DFT results

Experiment gives unstrained Si (phase not stated) a hole mass of 0.16 m_e (smallest effective mass).
Q: What does PBEsol give for hexagonal diamond Si (P63/mmc) (+1.5% shear strain between [11-20] and [0001]) (remark: doubtful: the gap is so narrow that the bands may be inverted)?
A: The harmonic mean of the directional hole effective masses is 0.261 m_e.

Task: estimate the rev-vdW-DF2 result for Sn2GeS6 (R-3).
Answer: harmonic mean of the directional hole effective masses 0.998 m_e

Task: estimate the WC result for matlockite-type BaFBr (P4/nmm).
Answer: harmonic mean of the directional hole effective masses 1.058 m_e

Task: estimate the r2SCAN+D3(BJ) result for S (Cmcm) (under an applied pressure of 1.5 GPa) (remark: doubtful).
Answer: harmonic mean of the directional hole effective masses 0.535 m_e

Q: What does r2SCAN give for LaScRh2Te2 (P-4m2)?
A: The harmonic mean of the directional hole effective masses is 0.203 m_e.

Q: What does r2SCAN give for CsSe3 (P-1) (uniaxial [001] strain of +2.4%) (remark: doubtful)?
A: The harmonic mean of the directional hole effective masses is 2.702 m_e.

Q: What does PBEsol give for MgTa2O6 (P42/mnm) (uniaxial [110] strain of -1.5%)?
A: The harmonic mean of the directional hole effective masses is 1.900 m_e, the elastic strain energy is 2.930 meV/atom and the uniaxial stress σ (positive in tension) is -5.548 GPa.

Q: What does LAK give for Pb5GeO8 (P-1) (+2% (001) biaxial strain, out-of-plane dimension fixed) (remark: doubtful)?
A: The harmonic mean of the directional hole effective masses is 1.785 m_e.

Q: What does PBEsol give for CaPb3Ge2O8 (C2) (+1% uniaxial strain along [010], other dimensions held) (remark: doubtful)?
A: The harmonic mean of the directional hole effective masses is 1.177 m_e.

Q: What does WC give for K2TeCl4Br2 (I4/mmm)?
A: The harmonic mean of the directional hole effective masses is 1.498 m_e.

Task: estimate the r2SCAN result for RbGaHf2O6 (P4/mmm) (remark: doubtful).
Answer: harmonic mean of the directional hole effective masses 1.838 m_e

Q: What does LDA give for MoH3F3 (R3m) (under an applied pressure of 8 GPa)?
A: The harmonic mean of the directional hole effective masses is 1.452 m_e.

Task: estimate the vdW-DF3-opt2 result for LaBi3Mo4N12 (C2).
Answer: harmonic mean of the directional hole effective masses 1.040 m_e

Task: estimate the WC result for CuInSiTe4 (I-4).
Answer: harmonic mean of the directional hole effective masses 0.240 m_e

Task: estimate the r2SCAN+rVV10 result for C26H18N4Ni (Cmc21) (under an applied pressure of 3 GPa).
Answer: harmonic mean of the directional hole effective masses 2.229 m_e

Task: estimate the PBEsol result for zircon-type BiVO4 (+2.4% (001) biaxial strain, out-of-plane dimension fixed).
Answer: harmonic mean of the directional hole effective masses 0.904 m_e, elastic strain energy 10.35 meV/atom and average in-plane stress (tensile positive) 4.851 GPa

Task: estimate the r2SCAN result for PbTa2O6 (Pmma).
Answer: harmonic mean of the directional hole effective masses 1.441 m_e

Q: What does r2SCAN+rVV10 give for RbLi2BrCl2 (Immm) (uniaxial [010] strain of +0.8%) (remark: doubtful)?
A: The harmonic mean of the directional hole effective masses is 1.458 m_e.

Task: estimate the mBJ result for ordered Si0.5Ge2.5N4 (Pm) (sheared by +5.4% between the [001] and [010] axes) (remark: doubtful).
Answer: harmonic mean of the directional hole effective masses 4.808 m_e

Task: estimate the PBEsol result for Cd2Zn2Se3Te (C2) (under biaxial strain of -0.5% in the (001) plane).
Answer: harmonic mean of the directional hole effective masses 0.172 m_e, elastic strain energy 0.385 meV/atom and average in-plane stress (tensile positive) -0.369 GPa

Task: estimate the TM result for ordered SrS0.25Se0.75 (Cmmm).
Answer: harmonic mean of the directional hole effective masses 0.474 m_e

Task: estimate the HLE16 result for α-AgAlO2 (uniaxial [11-20] strain of -1.5%) (remark: doubtful).
Answer: harmonic mean of the directional hole effective masses 1.780 m_e

Q: What does WC give for C4H7I2NTe2 (Cc)?
A: The harmonic mean of the directional hole effective masses is 3.228 m_e.

Q: What does SCAN give for K3GaP2 (C2/c) (remark: doubtful)?
A: The harmonic mean of the directional hole effective masses is 2.168 m_e.